First-principles data

| Formula | Case | Method | Remark | Result |
|---|---|---|---|---|
| the reaction cyclo[C(O)CCH2CHCHCHCHCH]* + O* → cyclo[C(O)CCH2CHCHCCHCH]* + OH* on Rh(100) | - | harmonic transition-state theory on optB88-vdW//rev-vdW-DF2 | the same calculation in rev-vdW-DF2 missed its lab check on barriers; a lower path, on which other bonds change too, may exist | log10 of the forward reaction rate per site in s⁻¹ at unit coverages and 200 °C -0.6; log10 of the forward reaction rate per site in s⁻¹ at unit coverages and 300 °C 1.7; log10 of the forward reaction rate per site in s⁻¹ at unit coverages and 400 °C 3.3; log10(k_rev/s⁻¹) at 300 °C, per site at unit coverages 0.0 |
| SiF3CH3_ad → CH3_ad + SiF3_ad on ZrSi2(021) (Si-term., c < a < b) | - | harmonic transition-state theory on r2SCAN+rVV10//rev-vdW-DF2 | the same calculation in rev-vdW-DF2 missed its lab check on barriers | log10 kf(200 °C) in s⁻¹ -4.0; log10 kf(300 °C) in s⁻¹ -1.3; log10 kf(400 °C) in s⁻¹ 0.5; log10(k_rev/s⁻¹) at 300 °C, per site at unit coverages -9.9; reactive sticking coefficient at 300 °C (log10) -14.3 |
| dissociation of adsorbed Al(N(CH3)2)(cyclopentadienyl) into adsorbed Al(N(CH3)2) and adsorbed cyclopentadienyl on the Al-terminated (100) surface of NiAl | - | harmonic transition-state theory on optB88-vdW//rev-vdW-DF2 | the same calculation in rev-vdW-DF2 missed its lab check on barriers; an adsorbate's ring lies on the surface, and has nearly left its metal; the saddle is mainly another motion than the bond's breaking | log10 kf(200 °C) in s⁻¹ 2.3; log10 kf(300 °C) in s⁻¹ 4.4; log10 kf(400 °C) in s⁻¹ 5.8 |
| the reaction Al(EtCp)I2* → AlI2* + (EtCp)* on Al/Ir-terminated IrAl(110) | - | harmonic transition-state theory on r2SCAN+rVV10//rev-vdW-DF2 | the same calculation in rev-vdW-DF2 missed its lab check on barriers; an adsorbate's ring lies on the surface, and has nearly left its metal; further bonds break past the saddle | log10 kf(200 °C) in s⁻¹ 4.3; log10 kf(300 °C) in s⁻¹ 5.9; log10 kf(400 °C) in s⁻¹ 7.0 |
| reaction HCl* → Cl* + H* on Si-terminated NbSi2(10-12) precovered with 3.9 SiCl per nm² | supercell area of 1.53 nm² | harmonic transition-state theory on rev-vdW-DF2 | this method missed its lab check on clean surfaces' barriers | log10 kf(200 °C) in s⁻¹ 10.0; log10 kf(300 °C) in s⁻¹ 10.3; log10 kf(400 °C) in s⁻¹ 10.5; log10(k_rev/s⁻¹) at 300 °C, per site at unit coverages 4.5; log10 γ (reaction probability per gas-phase collision with the surface, no blocking by the layer, 300 °C) -1.5 |
| reaction Ru(CH2CHCHCH2)(PhEt)* → Ru(cyclo[C(CHCH3)CHCHCHCHCH])(CH2CHCHCH2)* + H* on Ru(0001) precovered with 7.5 NH per nm² | 1.59 nm² cell, PhEt: ethylbenzene | harmonic transition-state theory on r2SCAN+rVV10//rev-vdW-DF2 | the same calculation in rev-vdW-DF2 missed its lab check on clean surfaces' barriers; an adsorbate's ring lies on the surface, and has nearly left its metal; the layer has a lower arrangement that the search missed; may be too fast, as any rise to the separated fragments isn't counted | log10 kf(200 °C) in s⁻¹ 7.8; log10 kf(300 °C) in s⁻¹ 8.6; log10 kf(400 °C) in s⁻¹ 9.2 |
| surface reaction Al(C2H5)3I* + ZrI3* → Al(C2H5)2I* + Zr(C2H5)I3* on Al-terminated D0_23-ZrAl3(110) | - | harmonic transition-state theory on optB88-vdW//rev-vdW-DF2 | the same calculation in rev-vdW-DF2 missed its lab check on barriers; a reactant or product has no intact minimum | log10 of the forward reaction rate per site in s⁻¹ at unit coverages and 200 °C 5.6; log10 of the forward reaction rate per site in s⁻¹ at unit coverages and 300 °C 6.6; log10 of the forward reaction rate per site in s⁻¹ at unit coverages and 400 °C 7.3 |
| the reaction CH2CHCH2* + O* → CH2CHCH* + OH* on Ir(100) | - | harmonic transition-state theory on rev-vdW-DF2 | this method missed its lab check on barriers | log10 of the forward reaction rate per site in s⁻¹ at unit coverages and 200 °C 4.8; log10 of the forward reaction rate per site in s⁻¹ at unit coverages and 300 °C 6.1; log10 of the forward reaction rate per site in s⁻¹ at unit coverages and 400 °C 7.1; log10(k_rev/s⁻¹) at 300 °C, per site at unit coverages 2.6 |